C12H30N8O6Pt [#2] by HSE06 -> calculated electronic band gap 3.61 eV
Ga4IrFeSc2 [#38] by r2SCAN -> average QTAIM charge of Sc 1.58 e, average QTAIM charge of Fe -0.43 e, average QTAIM charge of Ir -1.67 e, average QTAIM charge of Ga -0.26 e
Ga2CaSb2O7 [#155] by r2SCAN shifted to the HSE06 gap -> threshold energy for direct absorption of 1 per micrometer 4.52 eV, calculated onset energy in excess of the band gap Eg 0.27 eV, threshold energy for direct absorption of 10 per micrometer 4.53 eV, direct optical absorption coefficient α at λ = 589 nm 0.00 per μm, theoretical maximum power conversion efficiency of a 0.5 μm thick solar cell from direct absorption 0.0 %
RhNiZr2 [#11] by r2SCAN -> Im ε_inter at ħω = 0.5 eV 57, Im ε_inter at ħω = 0.75 eV 43, Im ε_inter at ħω = 1 eV 36, Im ε_inter at ħω = 1.25 eV 30, Im ε_inter at ħω = 1.5 eV 29, Im ε_inter at ħω = 2 eV 23
Na2MnC2O6 [#148] by r2SCAN+U -> Mn NQCC (absolute value) 7.00 MHz, highest NQR transition frequency for Mn 2.10 MHz, carbon electric field gradient (Vzz) 3.05 ×10²¹ V/m², EFG asymmetry parameter η at the C site 0.00, oxygen electric field gradient (Vzz) -12.6 ×10²¹ V/m², EFG asymmetry parameter η at the O site 1
K8(H6TeO6)(P8O24)·2H2O [#2] by r2SCAN -> C45 0.7 GPa, C46 -0.2 GPa, C56 -0.8 GPa
MnLa6Te2 [#189] by r2SCAN+rVV10 -> La 5d partial density of states at the Fermi level per eV per La atom 0.97, La 4f partial density of states at the Fermi level per eV per La atom 0.10, Mn 3d partial density of states at the Fermi level per eV per Mn atom 0.58, Te 5s partial density of states at the Fermi level per eV per Te atom 0.009, Te 5p partial density of states at the Fermi level per eV per Te atom 0.060
iron(II) diphosphate [#2] by r2SCAN+U shifted to the HSE06 gap -> n (λ = 589 nm, E at 34° to a) 1.73, RI at 589 nm (38° from the c axis) 1.75, n(589 nm) at 25° from the b axis 1.76